First-principles data

Al/Sc-terminated Al3Sc(111) with adsorbed AlBr2I by rev-vdW-DF2 (remark: some starts fell apart, so it may be short-lived) -> shortest bond from adsorbate Al to surface Al 2.61 Å, shortest bond from adsorbate Al to surface Sc 3.12 Å, shortest bond from adsorbate Br to surface Sc 2.81 Å, shortest bond from adsorbate I to surface Sc 3.07 Å, shortest bond from adsorbate I to surface Al 3.24 Å, longest Al-Br bond length within the adsorbate 2.41 Å
AlH(N(CH3)2)2 adsorbed on Al-terminated RuAl(100) by rev-vdW-DF2 -> shortest bond from adsorbate Al to surface Al 2.51 Å, shortest bond from adsorbate Al to surface Ru 2.52 Å, shortest bond from adsorbate N to surface Al 2.11 Å, shortest bond from adsorbate H to surface Al 1.80 Å, Al-N bond length within the adsorbate 1.94 Å, longest C-N bond length within the adsorbate 1.48 Å
Al(C2H5)3 adspecies on the Al termination of Al3Ta(110) by rev-vdW-DF2 (remark: some starts fell apart, so it may be short-lived) -> shortest bond from adsorbate Al to surface Al 2.60 Å, shortest bond from adsorbate Al to surface Ta 2.78 Å, shortest bond from adsorbate C to surface Al 2.13 Å, longest Al-C bond length within the adsorbate 2.46 Å, longest C-C bond length within the adsorbate 1.54 Å
AlCl3 adsorbed on Al-terminated θ-CuAl2(001) precovered with 15.7 Al per nm², 1.46 nm² cell by rev-vdW-DF2 -> shortest bond from adsorbate Al to surface Al 2.58 Å, shortest bond from adsorbate Cl to surface Al 2.35 Å, longest Al-Cl bond length within the adsorbate 2.34 Å
Al(N(CH3)2)2Cp adsorbed on Al-terminated Al3Ti(110) by rev-vdW-DF2 -> shortest bond from adsorbate Al to surface Al 2.72 Å, shortest bond from adsorbate Al to surface Ti 2.87 Å, shortest bond from adsorbate N to surface Al 2.04 Å, Al-N bond length within the adsorbate 2.01 Å, longest C-N bond length within the adsorbate 1.48 Å, Al-C bond length within the adsorbate 2.19 Å